Within r²SCAN, O6 Pb1 Sn1 Ti2 (Amm2) is found to have a cell volume per atom of 13 Å³/atom.
Within r²SCAN, Ag2 Al2 Se7 Sn2 (P1) (spin polarization neglected) is found to have a cell volume per atom of 28 Å³/atom.
Within r²SCAN, Pr2Ti3O8Cl2 (Pbcn) is found to have a cell volume per atom of 15 Å³/atom.
Hf1 Mo1 Ni6 (Pmm2) was studied in r²SCAN, where its cell volume per atom equals 12 Å³/atom.
Ba1 N2 Ti1 (P4/nmm) was studied in HSE, where its cell volume per atom equals 16 Å³/atom.
Within r2SCANh, Cu18 Mg1 O36 Sc17 (P-3m1) is found to have a cell volume per atom of 13 Å³/atom.
Within r2SCAN+rVV10, ZnAl10O16 (R3m) is found to have a cell volume per atom of 9 Å³/atom.
Within r2SCAN+rVV10, As2 Ba1 Cd1 O7 (P-1) is found to have a cell volume per atom of 14 Å³/atom.
Al2 Li3 O6 V1 (C2/m) was studied in r²SCAN, where its cell volume per atom equals 8 Å³/atom.
Within r2SCAN0, O32 Si7 Sr16 W1 (P1) is found to have a cell volume per atom of 14 Å³/atom.
O4 Pd1 Sb1 (Cmmm) was studied in r²SCAN, where its cell volume per atom equals 12 Å³/atom.
Within r2SCAN+rVV10, ordered Hg0.2Cd0.8S (I-4) is found to have a cell volume per atom of 25 Å³/atom.
Within r²SCAN, Ag1 Mg32 Rh31 Si32 (Cm) is found to have a cell volume per atom of 15 Å³/atom.
Within r2SCANh, BiIrO4 (P21/c) is found to have a cell volume per atom of 13 Å³/atom.
Within r2SCANh, ordered SrHf0.875Ti0.125N2 (C2/m) is found to have a cell volume per atom of 14 Å³/atom.
Ag1 Th2 Zn3 (Pmm2) was studied in r2SCAN+rVV10, where its cell volume per atom equals 22 Å³/atom.